Within HSE06 on r2SCAN geometries, an O atom (bonded to 1 In, 2 Ga and 1 Zn; 3.48 Å from the defect) at interstitial H (charge -1; as a hydroxyl; nearest metals Zn at 2.4 Å, Zn at 2.4 Å, Ga at 2.6 Å, In at 2.9 Å and In at 3.5 Å) in a-InGaZnO₄ at a low density of 5.24 g/cm³ (remark: such values missed their lab check; a learned potential made the glass; it may ionize in a larger cell; metals trap two of the electrons, and in HSE06 such forms are almost never as stable as charge +1) is found to have a C_Q(¹⁷O) of -3.68 MHz. CH₃OH on Mo(110) with 5.3 preadsorbed Br atoms per nm² (surface cell area 1.12 nm²) was studied in RPBE//rev-vdW-DF2 (remark: the same calculation in rev-vdW-DF2 missed its lab check on clean surfaces; the layer rearranges into a higher form than its reference, and a lower one may exist), where its E_ads (negative if bound) equals 0.04 eV and its coverage-induced change in adsorption energy from the clean surface (positive if weaker) equals 0.31 eV. Within transition-state theory on rev-vdW-DF2//r2SCAN+rVV10, (benzene)(1,3-cyclohexadiene)ruthenium adsorbed on amorphous TiO₂ with 4.1 OH/nm² (lateral cell area 1.46 nm², under 10 Pa of gas) (remark: not checked against measurements; one patch of a glass that a learned potential made) is found to have a log10 of the equilibrium fractional coverage of the molecular (non-dissociated) precursor state at 250 °C, ignoring its reactions of -5.6. Within PBE0-D3(BJ), the gas-phase reaction InBr3(py) → InBr3 + pyridine (py: pyridine) (remark: this method missed its lab check) is found to have a BDE_298 of 124.6 kJ/mol and an entropy of reaction at 298 K and 1 bar of 154 J/(mol K). Within CCSD(T)//PBE0-D3(BJ), the gas-phase reaction HfCl3(O2CH) → HfHCl3 + CO2 (remark: not checked against measurements) is found to have a 298 K reaction enthalpy of 185.2 kJ/mol. one Al atom on unsupported monolayer 1H-MoS₂ with a 21.8° tilt boundary of pentagon-heptagon pairs, S-S bonded was studied in r2SCAN+rVV10 (remark: this method missed its lab check), where its depth of the deepest binding site below the free-atom energy (positive if bound) equals 4.17 eV, its energy at the most stable site relative to bulk Al equals -0.43 eV and its ΔE_min (ref. adatom on pristine sheet) equals -2.59 eV. Within B2GP-PLYP-D3(BJ)//ωB97X-D3(BJ), the removal of one chlorine atom from an isolated RhCl(CO) molecule to leave Rh(CO) (remark: not checked against measurements; a ground state's spin is unsure) is found to have a bond cleavage energy at 0 K of 3.15 eV. the gas-phase reaction SiH3OH → SiH2OH + H was studied in r2SCAN-D4//PBE0-D3(BJ) (remark: not checked against measurements), where its ΔHr(T = 298 K) equals 367.7 kJ/mol. Within r²SCAN, an ordered alloy with Sn on 1 of 32 Si sites in Si [Fd-3m] (neutral Si31Sn cell of symmetry I-43m, in tension along [111], other stresses relaxed) is found to have a d(Si–Si) (most elongated Si–Si bond, tensile strain ε = 0%) of 2.373 Å, a d(Si–Si) (most elongated Si–Si bond, tensile strain ε = 1%) of 2.389 Å, a d(Si–Si) (most elongated Si–Si bond, tensile strain ε = 2.5%) of 2.415 Å, a d(Si–Si) (most elongated Si–Si bond, tensile strain ε = 5%) of 2.461 Å, a d(Si–Si) (most elongated Si–Si bond, tensile strain ε = 7.5%) of 2.515 Å and a d(Si–Si) (most elongated Si–Si bond, tensile strain ε = 10%) of 2.576 Å. the reaction in water from reactants Si(NH₂)₂(NHSiH₃)₂ and H₃PO₄ to products NH₃ and Si(NH₂)(NHSiH₃)₂(OP(O)(OH)₂) (undissociated solutes at 1 mol L⁻¹ in pure water, no explicit solvent molecules) was studied in r2SCAN-D4/SMD//B3LYP-D4 (remark: checked against only a few measurements), where its change in Gibbs energy on reaction at 25 °C equals -75.0 kJ/mol. Siᵢ in CuAu-I ordered InGaAs₂ [#115] (ordered alloy, at the energy minimum of the migration path) was studied in HSE06 (remark: a rival form or path lies close; not checked against measurements), where its defect relaxation volume in charge state +2 at EF = E_VBM equals 26.9 Å3 and its relaxation volume (charge state +2, electron reservoir at the CBM) equals 60.1 Å3. Within HSE06, Cd_Mg in rock-salt magnesia (most favourable atomic arrangement for each defect charge) (remark: not checked against measurements) is found to have a one third of the trace of the isotropic elastic dipole tensor, Tr(P)/3, in the 0 charge state (positive if the defect expands the lattice) of 9.3 eV.